Computed values

alpha-CsSO2F, (001) biaxial strain, ε = -3% | DFT (PBEsol) | theoretical Eg 4.5 eV
MoP [P-6m2] | DFT (PBEsol) | DOS at EF 0.378 states/eV per atom | avg. Fermi velocity vF 6.359 10⁵ m/s
PbSn2Se3 [P-3m1], -4.5% uniaxial deformation along [0001] | DFT (PBEsol) | strain energy 7.948 meV/atom | uniaxial normal stress (compression negative) -1.983 GPa
IrPdGe2 [Pmc21] | DFT (PBE) | mean atomic volume 16 Å³ per atom